DFT results

Q: What does r2SCAN meta-GGA give for AgLaO₂ (#194)?
A: The CBM effective mass is 0.83 m₀.

Q: What does r2SCAN meta-GGA give for PbTl₄O₃ (#156)?
A: The CBM effective mass is 0.23 m₀.

Q: What does r2SCAN+rVV10 give for yttrium oxyhydroxide (#6)?
A: The CBM effective mass is 0.50 m₀.

Task: estimate the r2SCAN meta-GGA result for BeZnSe₂ (#122).
Answer: CBM effective mass 0.22 m₀

Task: estimate the r2SCAN+rVV10 result for AcOCl (P4/nmm).
Answer: CBM effective mass 0.52 m₀

Q: What does r2SCAN meta-GGA give for TiZrS₄ (#10)?
A: The CBM effective mass is 0.67 m₀.

Task: estimate the r2SCAN meta-GGA result for BeGa2S4 (I-4).
Answer: CBM effective mass 0.51 m₀

Q: What does r2SCAN+rVV10 give for TlHgSi₅As₃ (#160)?
A: The CBM effective mass is 0.49 m₀.